First-principles data

Crystal & Symmetry & System & Functional & Result \\
\hline
monoclinic aluminum niobate & - & (001) slab, 18.5 Å film & GGA-PBEsol & ionization potential 6.92 eV \\
NbPt2Al3 & Pmc21 & (110) surface, 3.7 Å film & GGA-PBE & mean distance to the nearest neighbour 2.545 Å; distance between the film's outermost nuclei 2.370 Å; shortest distance between two atoms 2.447 Å \\